HISS predicts that interstitial O near the interface of amorphous HfO2 on amorphous InGaZn4O7 (2.4 Å into the amorphous HfO2 from interface 1, bonded to 3 Hf + 1 O at charge +2, bonded to 4 Hf at charge -2) (remark: one site in one model; a metastable level in HSE06; the defect moves or rebonds away from this site; its depth differs with its charge; the same calculation in HSE06 missed its lab check) has an ε(+2/+1) − E$_{VBM}$, a-InGaZn$_{4}$O$_{7}$ of 2.52 eV.
ωB97M-V/SMD//B3LYP-D4 predicts that H$_{2}$O$_{2}$/HF-mediated oxidation of the Ge-Ge bond of GeH(GeH$_{3}$)$_{2}$-GeH$_{3}$ (cluster model for Ge) in water (3 further explicit waters, etchant at 1 mol/L, its parts already together, one-step oxidation) (remark: this method missed its lab check; B3LYP-D4 and ωB97M-V disagree, so the saddle may be misplaced; probably too high, as this functional overestimates saddles with a long O-O bond; ωB97M-V's barriers for Ge and SiGe are far above those from measured etch rates) has a ΔG‡ component at 25 °C from the electronic energy in vacuum of 115.1 kJ/mol, a continuum solvation term of the activation Gibbs energy ΔG‡ at 25 °C of 5.9 kJ/mol, a ZPE contribution to ΔG‡ at 25 °C of -10.1 kJ/mol, a thermal enthalpy contribution to the Gibbs free energy of activation at 25 °C of 4.6 kJ/mol and an entropy term (-TΔS) of the free energy barrier at 25 °C of 45.0 kJ/mol.
RPBE//r2SCAN+rVV10 gives the reaction 1/2 S2(g) → S(surface) on initially bare Nb(110), after adsorbing 1.1 S per nm² (0.92 nm² cell) (remark: r2SCAN+rVV10 missed its lab check) an average ΔE of reaction over the coverage range from zero to the present coverage of -3.71 eV.
r2SCAN on HSE06 geometries gives a vacancy of O next to a vacancy of Si in ZrSiO4 (space group I41/amd) (charge -3, spin 1/2, about Cs symmetry, nucleus: Zr with 7 O at 2.00 to 2.36 Å, 3.71 Å from the atom with the most spin) (remark: hardly checked against measurements for such a metal; much of the isotropic part may be the PAW potential's error; the isotropic part is numerically unsure by about 3 MHz; the orbital term is left out, and may be large; the isotropic part lacks core polarization; in a test radical the isotropic part was over 25% off the all-electron value) an isotropic component of the ⁹¹Zr hyperfine tensor of -23.2 MHz.
RPBE on rescaled r2SCAN geometries predicts that a freestanding 3.01-nm-thick (111)-oriented thin film of titanium monoaluminide (TiAl) (space group P4/mmm) (indices of the four-atom cell, 13 atomic layers) (remark: functionals differ widely on its moments) has a largest local magnetic moment on any atom of 0.91 μ_B, a lowest site magnetic moment (largest moment taken as positive) of -0.09 μ_B and a signed sum of atomic magnetic moments in the 26-atom cell of 1.96 μ_B.
RPBE ΔSCF on r2SCAN+rVV10 geometries gives a surface Ru atom (bonded to 9 Ru, and to Ru of the adsorbate; level with the adsorbate-free surface's top heavy atom; one of 3 alike) beside the adsorbed product of the step Ru(EtCp)2 → Ru(EtCp)* + EtCp* on bare (0001)-oriented ruthenium surface (coverage 0.99 per nm²) (remark: its lab check passed, but had no case like this; the product may have lower forms) a Ru 3d5/2 binding energy (referenced to the Fermi level, calibrated to one measured line) of 279.82 eV and a Ru 3d5/2 binding energy shift relative to the substrate peak of -0.18 eV.
HSE06 predicts that a technetium substitutional on silicon in 4H-carborundum (4H polytype, charge 0, spin 1/2, on the quasi-cubic site of Si, about C1 symmetry, nucleus: Si with 4 C at 1.88 to 1.90 Å, 3.04 Å from the atom with the most spin) has a local spin population from Voronoi analysis of 0.007 electrons, an atomic s spin population ρ$_{s}$ (PAW sphere) of 0.002 electrons and a spin-up minus spin-down p occupation in the atom's PAW sphere of 0.004 electrons.
DD-PBE0 on r2SCAN+rVV10 geometries predicts that perovskite BaTiO3 with 6 Nd for Ba and 6 Al for Ti in 8 formula units (one quasi-random cell, stress-free, space group Ama2) (remark: not checked against measurements; 4f levels left out) has a calculated energy band gap of 4.50 eV.